Calculated properties

## Ti2RuIr2SiO12 in Cmmm, no. 65
r2SCAN+U results
bulk modulus: 267 GPa

## Mn2TaSi in Fm-3m, no. 225
r2SCAN meta-GGA results
bulk modulus: 258 GPa

## MnRu4AlB2 in R-3m, no. 166
r2SCAN meta-GGA results
bulk modulus: 233 GPa

## Fe3Ga5O12 in R3, no. 146
r2SCAN meta-GGA results
bulk modulus: 226 GPa

## Gd2Nb2O7 in Fd-3m, no. 227
r2SCAN meta-GGA results
bulk modulus: 190 GPa

## V6SiN7 in R-3m, no. 166
r2SCAN meta-GGA results
bulk modulus: 339 GPa

## ScTiMn3Fe in C2/m, no. 12
r2SCAN meta-GGA results
bulk modulus: 83 GPa

## MnTiN2 in Pna21, no. 33
r2SCAN meta-GGA results
bulk modulus: 150 GPa

## Sr2MnO3 in Immm, no. 71
r2SCAN meta-GGA results
bulk modulus: 105 GPa

## TiTaO4 in P21/c, no. 14
r2SCAN+U results
bulk modulus: 175 GPa

## Fe3TeI5 in Cm, no. 8
r2SCAN+U+rVV10 results
bulk modulus: 21 GPa

## BaB8 in P4/mmm, no. 123
r2SCAN meta-GGA results
bulk modulus: 147 GPa

## LaRhGa4Ge2 in P4/mmm, no. 123
r2SCAN meta-GGA results
bulk modulus: 94 GPa

## Ca2MnAl3 in R-3m, no. 166
r2SCAN meta-GGA results
bulk modulus: 58 GPa

## SrCoN in Cmcm, no. 63
r2SCAN meta-GGA results
bulk modulus: 70 GPa

## RbBa5Nb2Te10 in I422, no. 97
r2SCAN meta-GGA results
bulk modulus: 24 GPa